{"compound": "CH2CH(CH2)O(ads) → CH2CH(CH)O(ads) + H(ads) on the Pt(111) surface", "method": "r2SCAN+rVV10//rev-vdW-DF2", "remark": "not checked against measurements", "reaction energy at infinite separation of the adsorbed species [eV]": 0.45}
{"compound": "otherwise H-covered Ge(001)-2×1", "system": "reaction SiH3* + H* → SiH2* + H2(g) (elimination from an adsorbed fragment; the group's H leaves with the other site's H) at neighbouring atoms of two dimers in one row (Ge-SiH3 and Ge-H), 2.56 nm² cell", "method": "HSE06-D3(BJ)//r2SCAN+rVV10 with a CCSD(T) cluster correction", "remark": "not checked against measurements", "ΔE_rxn (separated products) [eV]": 1.17, "surface reaction energy excluding product desorption [eV]": 1.10, "energy needed to release the adsorbed product into the gas phase [eV]": 0.07}
{"compound": "amorphous SiO2 with 1.4 free OH per nm²", "system": "etch step (*O)3Si(OH) + HF(g) → (*O)2SiF(OH) + *OH (HF breaking the Si-O back bond, with a neighbouring group of the surface as the proton's relay), at the Si that starts bonded to O at 1.62, O at 1.63, O at 1.65 and O at 1.66 Å, whose 1.63 Å bond breaks, 1.45 nm² cell", "method": "RPBE//r2SCAN+rVV10", "remark": "not checked against measurements; one patch of a glass that a learned potential made; one site of one small amorphous model; the surface is metastable, as it has a lower form", "energy change on forming the product from the separated reactants at the most favourable site identified [eV]": -1.40}
{"compound": "pristine wurtzite ZnO(10-10)", "system": "reaction SiH3(NiPr2) → SiH3* + NiPr2* (dissociative adsorption), 1.34 nm² cell", "method": "rev-vdW-DF2//r2SCAN+rVV10", "remark": "not checked against measurements; charge probably enters the slab's conduction band, so it's sensitive to the k-mesh and method; other bonds change too; the path was followed in a higher electronic state", "energy change on going from the separated reactants to the product [eV]": -0.94}
{"compound": "RuH(PF3)4(a) → Ru(PF3)4(a) + H(a) on RuAl(110)-Al/Ru", "method": "r2SCAN+rVV10//rev-vdW-DF2", "remark": "this method puts whole depositions too far uphill; the slab's lower magnetic state isn't used", "reaction energy at infinite separation of the adsorbed species [eV]": -0.46}
{"compound": "the reaction C2H6* → C2H5* + H* on Sc/Si-terminated ScSi(010) (axes c < a < b)", "method": "r2SCAN+rVV10//rev-vdW-DF2", "remark": "not checked against measurements", "reaction energy at infinite separation of the adsorbed species [eV]": -0.13}
{"compound": "PH3(ads) → PH2(ads) + H(ads) on hexagonal MoSi2(10-11) (Si termination)", "method": "RPBE//rev-vdW-DF2", "remark": "not checked against measurements; the surface itself rearranges", "reaction energy at infinite separation of the adsorbed species [eV]": -0.79}
{"compound": "the reaction Al(CH2CHCH2)Cl* → AlCl* + CH2CHCH2* on Al-terminated Ni2Al3(10-11)", "method": "rev-vdW-DF2", "remark": "this method puts whole depositions too far uphill", "reaction energy at infinite separation of the adsorbed species [eV]": -0.35}
{"compound": "reaction Ir(cod)(Cp)* + O* → Ir(Cp)* + cyclo[CH(O)CH2CH2CHCHCH2CH2CH]* on Ir(100)", "system": "cod: 1,5-cyclooctadiene", "method": "r2SCAN+rVV10//rev-vdW-DF2", "remark": "this method puts whole depositions too far uphill", "reaction energy at infinite separation of the adsorbed species [eV]": -3.22}
{"compound": "CH3NH2* → CH2NH2* + H* on Al/Cu-terminated θ-CuAl2(101)", "method": "optB88-vdW//rev-vdW-DF2", "remark": "not checked against measurements", "reaction energy at infinite separation of the adsorbed species [eV]": 0.30}
{"compound": "the reaction H2* → 2 H* on Si-terminated IrSi(011) (axes b < a < c) precovered with 7.6 Si per nm²", "system": "1.57 nm² cell", "method": "r2SCAN+rVV10//rev-vdW-DF2", "remark": "not checked against measurements", "reaction energy at infinite separation of the adsorbed species [eV]": -1.23}
{"compound": "the reaction Si2H6* → SiH3SiH2* + H* on Rh(111) precovered with 2.5 Me-amd per nm²", "system": "1.57 nm² cell, Me-amd: N,N'-dimethylacetamidinate", "method": "optB88-vdW//rev-vdW-DF2", "remark": "not checked against measurements; it may split as it lands; an adsorbate has partly split", "reaction energy at infinite separation of the adsorbed species [eV]": -3.75}